## ZnO (zinc(II) oxide), Ba-for-Zn substitution (Ba<sub>Zn</sub>), neutral, 1e20 defects/cm³
HSE06 (partly with r²SCAN force constants) + T-matrix and Boltzmann transport results
remark: the same calculation in r2SCAN missed its lab check; the longest shear waves are probably too slow
mode-averaged phonon-defect scattering rate at 0.5 THz with only the interatomic force constants (IFCs) perturbed: 0.097 ns⁻¹
mode-averaged phonon-defect scattering rate at 1 THz with only the interatomic force constants (IFCs) perturbed: 1.8 ns⁻¹